First-principles data

Hf4Al2CN [P-3m1]; DFT (PBEsol); resistivity at 300 K: 24 μΩ cm
Y3Au2 [Cmmm]; DFT (PBEsol); resistivity at 300 K: 76 μΩ cm
TiRu2Al3 [P4/mmm], on the lattice of TiCo2Al3; DFT (PBEsol); resistivity at 300 K: 15 μΩ cm
Hf3Si [I4/mmm]; DFT (PBEsol); resistivity at 300 K: 46 μΩ cm
Ca4AuGa [P4/mmm]; DFT (r2SCAN); resistivity at 300 K: 23 μΩ cm
BaZnCd [C2/m], in the BaZnIn lattice; DFT (PBEsol); resistivity at 300 K: 71 μΩ cm
Ag2Pt5Cu [I4/mmm]; DFT (r2SCAN); resistivity at 300 K: 8 μΩ cm
La2Pd3NiAl2 [P3m1]; DFT (PBEsol); resistivity at 300 K: 21 μΩ cm
W2Ti [Cmmm]; DFT (PBEsol); resistivity at 300 K: 14 μΩ cm
BaSrPdAg [Amm2]; DFT (r2SCAN); resistivity at 300 K: 19 μΩ cm
YIrCoSi2 [I-4m2]; DFT (r2SCAN); resistivity at 300 K: 15 μΩ cm
ScZrRuCu [P4mm]; DFT (r2SCAN); resistivity at 300 K: 29 μΩ cm
TaTiC2 [P4/mmm]; DFT (PBEsol); resistivity at 300 K: 13 μΩ cm
alpha-Sc; DFT (PBEsol); resistivity at 300 K: 40 μΩ cm [measured: resistivity 61 μΩ cm (hexagonal close packed, 293 K)]
Ta2ZrSi6 [C222]; DFT (PBEsol); resistivity at 300 K: 15 μΩ cm
V4ZnGeC2 [P-6m2]; DFT (PBEsol); resistivity at 300 K: 44 μΩ cm
Pt2CuAl2 [P3m1]; DFT (PBEsol); resistivity at 300 K: 15 μΩ cm
Ti4IrPt [P4/mmm]; DFT (r2SCAN); resistivity at 300 K: 19 μΩ cm
CdTi [P-6m2], in the MgTi lattice; DFT (PBEsol); resistivity at 300 K: 70 μΩ cm
CaAu2GaAl [I-4m2]; DFT (PBEsol); resistivity at 300 K: 16 μΩ cm
LaNiGa [C2/m]; DFT (PBEsol); resistivity at 300 K: 38 μΩ cm
AgTi4SnC2 [P-6m2], in the MgTi4SnC2 lattice; DFT (r2SCAN); resistivity at 300 K: 42 μΩ cm
TiIr2Cu [P4/mmm]; DFT (PBEsol); resistivity at 300 K: 24 μΩ cm
MoRuNi2 [Pmm2]; DFT (r2SCAN); resistivity at 300 K: 26 μΩ cm
AuInSn [P63mc]; DFT (r2SCAN); resistivity at 300 K: 23 μΩ cm
BaSrAuGa [R3m], in the BaSrIrGa lattice; DFT (PBEsol); resistivity at 300 K: 118 μΩ cm
Ta5MoN6 [P-62m]; DFT (PBEsol); resistivity at 300 K: 26 μΩ cm
Ag2Al5 [C2/m]; DFT (r2SCAN); resistivity at 300 K: 7 μΩ cm
IrCuZn4 [P4/mmm]; DFT (r2SCAN); resistivity at 300 K: 15 μΩ cm
CoNiGeSi [Pmn21], on the lattice of IrNiGeSi; DFT (PBEsol); resistivity at 300 K: 44 μΩ cm
NiSbSe [Pmn21], in the CuSbSe lattice; DFT (r2SCAN); resistivity at 300 K: 29 μΩ cm
ordered Ba0.75Ca0.25 [Pmm2]; DFT (PBEsol) (remark: doubtful); resistivity at 300 K: 111 μΩ cm